Benchmark for Na16Ba6N (Im-3m)

Lattice constant a: expt.: 12.527 Å (293 K) | calculated: r2SCAN 12.43 Å